Calculations on gallium aluminum indium oxide (GaAlIn2O6) (R3, #146) with GGA-PBEsol yield a transverse elastic wave velocity in the polycrystal of 3.629 km/s and a θ_D^el of 548.0 K.
With r2SCAN meta-GGA, we obtain for Si8Ge3C3Sn2 (P3m1) a density of states within about 0.4 eV of the Fermi energy of 0.163 states/eV per atom.
With HSE06 hybrid DFT, we obtain for chalcopyrite ZnGeP2 a calculated direct band gap of 2.122 eV. As measured, it has a smallest direct gap of 2.34 eV (300 K, reflectance spectra).
With GFN1-xTB (tight binding), we obtain for B4P3N (Cm) a cell volume per atom of 10 Å^3/atom.
Calculations on a neutral vacancy on the Se sublattice (V_Se) (site 1 of 3) in Mo2SSe3 (P3m1, #156) (24-atom cell, from the pure elements) with DFT-LDA (remark: doubtful: it includes the strain energy of another functional's geometry) yield a defect formation energy of 3.1 eV.
Calculations on Sr4Pd8As4BiSbP2 (I4mm) with r2SCAN meta-GGA yield a cell volume per atom of 21 Å^3/atom.
Calculations on a neutral vacancy on the O sublattice (V_O) (site 3 of 4) in Mg4GeSiO8 (P3m1, #156) (28-atom cell) with HSE06@PBE yield a calculated width of the largest electronic gap close to E_F of 4.135 eV and a calculated gap between the highest occupied and lowest unoccupied levels of 4.135 eV.
With PET-OMAD-S+D3(BJ) (machine-learned potential), we obtain for Cd3ZnTeSe3 (Amm2) a Hill-averaged shear modulus G_H of 16.08 GPa, a Hill Young's modulus E_H of 43.99 GPa, a highest phonon frequency at q = 0 for the cell used in the calculation of 212.0 cm⁻¹, a mixing energy relative to Cd3ZnTe4 and Cd3ZnSe4 in the Amm2 structure of -1.991 meV atom⁻¹, a VRH Poisson's ratio of 0.368 and a longitudinal acoustic velocity (polycrystalline average) of 3.622 km/s.
With MACE-MPA-0+D3(BJ) (machine-learned potential), we obtain for Sn3GeSe8 (P2/m, #10) a Hill-averaged shear modulus G_H of 15.03 GPa, a Hill Young's modulus E_H of 37.90 GPa and a VRH Poisson's ratio of 0.261.
With GGA-PBEsol, we obtain for the (1 0 0) surface of Re2SiGe (P21, #4) (9.6 Å film) a density of states within about 0.2 eV of the Fermi energy of 0.686 states/eV per atom.
Calculations on the (1 1 0) surface of β-SiC (6.2 Å film, hydrogen-capped) with PBEsol+D3 yield an IP of 5.1 eV.
Calculations on Sn substituting for Sb in InGaAsSb (R3m) (1 in 7) with r2SCAN meta-GGA yield a density of states within about 0.4 eV of the Fermi energy of 0.137 states/eV per atom.
Calculations on the (100) surface of TiTaGe2Si2 (C2) (6.4 Å film) with GGA-PBE (remark: doubtful: it includes the strain energy of another functional's geometry) yield a surface energy per unit area of 1.7 J/m².
Calculations on the (1 1 0) surface of beryllium cobalt silicide (BeCo2Si) (Fm-3m, #225) (5.6 Å film) with DFT-LDA (remark: doubtful: it includes the strain energy of another functional's geometry) yield a surface energy per unit area of 2.8 J/m².
Calculations on the (11-20) surface of lanthanum titanium tantalum oxide (LaTiTaO6) (P312, #149) (10.5 Å film) with GGA-PBE yield a mean nearest-neighbour (NN) spacing of 1.967 Å, a slab thickness between the outermost nuclei of 9.649 Å and a shortest interatomic contact of 1.756 Å.
Calculations on the (11-20) surface of Al2NP (P3m1, #156) (6.9 Å film) with DFT-LDA yield a CBM depth below vacuum of 3.9 eV.
Calculations on the (0001) surface of In (P63/mmc, #194) (19.4 Å film) with revPBE yield a density of states within about 0.2 eV of the Fermi energy of 0.527 states/eV per atom.
With r2SCAN meta-GGA, we obtain for the (11-20) surface of CuPt-ordered Ga2PAs (R3m) (5.8 Å film) (remark: doubtful: it includes the strain energy of another functional's geometry) a surface energy per unit area of 0.8 J/m².
With GGA-PBE, we obtain for a neutral S vacancy in 2H-WS2 (P63/mmc) (under +2.4% of biaxial strain in the (0001) plane, 24-atom cell, W-rich) (remark: doubtful: it includes the strain energy of another functional's geometry) a defect formation energy of 2.0 eV.
With WC, we obtain for the (0 1 0) surface of Ge2Sb2Te5 (Cm, #8) (12.2 Å film) an IP of 4.5 eV.
With GGA-PBEsol, we obtain for the (001) surface of Co (Fm-3m) (10.4 Å film) an electron work function of 4.8 eV. As measured, Co (fcc, Fm-3m) has a work function of 5 eV.
Calculations on LiAg2 intermetallic (P2/m, #10) with r2SCAN meta-GGA yield a cell volume per atom of 16 Å^3/atom.
Calculations on indium gallium aluminum phosphide (In5GaAl2P8) (Amm2, #38) with HSE06@PBE yield a calculated bandgap energy of 1.7 eV.
Calculations on cesium lithium chloride (CsLiCl2) (P4/nmm, #129) with r2SCAN meta-GGA yield a cell volume per atom of 28 Å^3/atom.
Calculations on the (110) surface of TiCo2Hg (Fm-3m) (8.6 Å film) with GGA-PBE yield a mean nearest-neighbour (NN) spacing of 2.444 Å, a slab thickness between the outermost nuclei of 7.646 Å and a shortest interatomic contact of 2.379 Å.
Calculations on a Zn-for-Mn substitution (Zn_Mn) in manganese sulfide (MnS) (I-4m2, #119) (1 in 16) with r2SCAN meta-GGA yield a unit-cell parameter a of 3.939 Å, a unit-cell parameter c of 5.468 Å, an average of the 4 shortest interatomic distances from the doping site of 2.344 Å and a volumetric strain based on volume per atom of -0.376 %.
Calculations on In3Ga2P2As3 (R3m) with r2SCAN meta-GGA yield a formation enthalpy of -0.4 eV atom⁻¹.
Calculations on GaIn3As2P2 (Amm2, #38) with HSE06 hybrid DFT yield a calculated bandgap energy of 0.9 eV.
With PBEsol+D3(BJ), we obtain for Zn4TeSe2S (P-42m) a hole eff. mass (directional harmonic avg.) of 0.228 m_e.
With GGA-PBEsol, we obtain for a neutral vacancy on the Re sublattice (V_Re) (site 1 of 2) in tungsten rhenium boride (WRe3B8) (Cm, #8) (24-atom cell) an avg. 1NN radial relaxation around the defect (+ outward, − inward) of -0.014 Å and a maximum displacement of a host atom from its unrelaxed position of 0.049 Å.
With PBEsol+D3(BJ), we obtain for SrAl4 intermetallic (I4/mmm, #139) a density of states within about 0.4 eV of the Fermi energy of 0.303 states/eV per atom.
Calculations on GaInSSe (P-6m2, #187) with rVV10 yield a unit-cell parameter a of 3.890 Å and a unit-cell parameter c of 16.30 Å.